Computed values

HSE06 gives an interstitial H atom complexed with an interstitial C atom in silicon (Si) (ground-state configuration in each charge state) (remark: a charge isn't stable at this strain) an ε(0/-1) − E_VBM at +2% (001) biaxial strain, lowest-energy orientation of 0.914 eV. HSE06 gives Cl on O's site next to interstitial H in Cu2O [Pn-3m] (in its lowest form at each charge) (remark: the supercell may bias an open shell's anisotropy; it may have changed its form; not checked against measurements) an ε(0/-1) − E_VBM at +2% (001) biaxial strain, lowest-energy orientation of 1.807 eV. HSE06 predicts that a N vacancy in c-boron nitride (ground-state configuration in each charge state) (remark: a charge isn't stable at this strain; not checked against measurements) has an ε(0/-1) − E_VBM at +2% (001) biaxial strain, lowest-energy orientation of 4.329 eV. HSE06 predicts that B on C's site next to interstitial H in C [Fd-3m] (in its lowest form at each charge) (remark: the pair may not be bound; a charge isn't stable at this strain) has an ε(-1/-2) − E_VBM at +2% (001) biaxial strain, lowest-energy orientation of 4.725 eV. HSE06 predicts that an interstitial O atom complexed with a N substitutional in germanium (Ge) (ground-state configuration in each charge state) (remark: a charge isn't stable at this strain) has an ε(+1/0) − E_VBM at +2% (001) biaxial strain, lowest-energy orientation of -0.088 eV. HSE06 predicts that F at the O position complexed with C at the O position in c-indium sesquioxide (ground-state configuration in each charge state) (remark: its two charges lie on unlike sites or axes; a charge isn't stable at this strain; not checked against measurements) has an ε(+1/-1) − E_VBM at +2% (001) biaxial strain, lowest-energy orientation of 2.561 eV. HSE06 gives B on Mg's site next to a vacancy of Mg in MgO [Fm-3m] (in its lowest form at each charge) (remark: the supercell may bias an open shell's anisotropy; a charge isn't stable at this strain; not checked against measurements) an ε(+1/0) − E_VBM at +2% (001) biaxial strain, lowest-energy orientation of 0.671 eV. HSE06 gives Zn on Si's site in zinc-blende SiGe [F-43m] (an ordered alloy, in its lowest form at each charge) (remark: a charge isn't stable at this strain; not checked against measurements) an ε(0/-1) − E_VBM at +2% (001) biaxial strain, lowest-energy orientation of -0.025 eV.